DFT results

We ran PBE on a (010) slab of orthorhombic InGa2As3 (Imm2) (6.2 Å film) and found that its ionization energy is 5.00 eV. We ran PBEsol on alpha-Ti (P6_3/mmc) (under +1.6% of biaxial strain in the (0001) plane) and found that its DOS within ~0.4 eV of EF is 1.217 states/eV per atom. When tetragonal NiCuAl2 (P4/mmm) is calculated with AM05, the DOS within ~0.4 eV of EF is 0.234 states/eV per atom. When Bi_Te^× in a sheet of Bi2Te2Se (35-atom cell) is calculated with HSEsol, the calculated largest eigenvalue gap in the neighborhood of the Fermi level is 0.915 eV, the calculated occupied-unoccupied gap is 0.282 eV, the net spin magnetization integrated over the cell is 1 Bohr magnetons and the max. atomic spin moment ms is 0.265 Bohr magnetons. When a (110) slab of thortveitite (Sc2Si2O7) (5.1 Å film) is calculated with PBE, the CBM depth below vacuum is 3.31 eV. We ran MACE-MPA-0+D3(BJ) (machine-learned potential) on V_Ga^× (next to 4 P) in orthorhombic Ga2AlP2Sb (Imm2) (under -2.25% of biaxial strain in the (001) plane ({001} on the underlying tetragonal axes), 30-atom cell, from the pure elements) and found that its formation energy E_f is 2.85 eV. When the (100) surface of MnSeO3 (Pnma) (9.0 Å film) is calculated with PET-OMat-S (machine-learned potential) (remark: not the ground state), the specific surface energy is 0.49 J/m². We ran PBEsol on a (001) slab of cubic LiI (11.8 Å film) and found that its mean nearest-neighbour distance is 2.849 Å, its film thickness t from the outermost nuclear positions is 9.094 Å and its minimum interatomic distance is 2.799 Å.